Computed values

A neutral O vacancy defect in alpha-Al$_2$O$_3$ (R$\bar{3}$c, #167) (Al-rich environment, 40 atoms per supercell) was studied in r2SCAN, where its formation enthalpy equals 1.94 eV.

A neutral In-on-P antisite defect (next to 3 Al and 1 In) in Al$_2$InP$_3$ (P3m1, #156) (24-atom supercell, referenced to the pure elements) was studied in PBE (remark: doubtful), where its formation enthalpy equals 3.23 eV.

Within PET-MAD-S 1.6+D3(BJ) (machine-learned potential), a neutral Cs vacancy defect in InAgCs$_2$Br$_6$ (I4/mmm, #139) (30-atom supercell, referenced to the pure elements) is found to have a formation enthalpy of 5.02 eV.

A neutral Ti vacancy in TiTaC2 (R-3m) (28-atom cell, from the pure elements) was studied in PBEsol, where its formation enthalpy equals 6.81 eV.

Within r2SCAN, neutral H in an interstitial position in Fe$_2$B (I4/mcm, #140) (B-rich environment, 24 atoms per supercell) (remark: doubtful: it includes the strain energy of another functional's geometry) is found to have a formation enthalpy of 1.01 eV.

A neutral W-on-Mo antisite defect in MoWN$_2$ (Imm2, #44) (32-atom supercell, referenced to the pure elements) was studied in SevenNet-l3i5 (machine-learned potential), where its formation enthalpy equals 0.43 eV.

A neutral B interstitial in TiMoN2 (P-3m1) (36-atom cell, from the pure elements) was studied in PET-OMAD-S (machine-learned potential), where its formation enthalpy equals 2.31 eV.

Within PBEsol, a neutral native In interstitial in AlInCTe (R3m, #160) (28-atom supercell, referenced to the pure elements) is found to have a formation enthalpy of 2.79 eV.

Within PBE, neutral O in an interstitial position in rock-salt TaC (Ta-rich environment, 32 atoms per supercell) (remark: doubtful: it includes the strain energy of another functional's geometry) is found to have a formation enthalpy of 2.92 eV.

Within vdW-DF-C09, a neutral Al vacancy in fluorite-type Al2Cu (Fm-3m) (24-atom cell, Al-rich) (remark: doubtful: it includes the strain energy of another functional's geometry) is found to have a formation enthalpy of 2.20 eV.

Within PBE, a neutral Si vacancy in B20 NiSi (P213) (32-atom cell, Si-rich) is found to have a formation enthalpy of -0.49 eV.

A neutral Pt-on-Ni antisite in PtNiSi2 (Pmc21) (32-atom cell, from the pure elements) was studied in AM05 (remark: doubtful: it includes the strain energy of another functional's geometry), where its formation enthalpy equals -0.14 eV.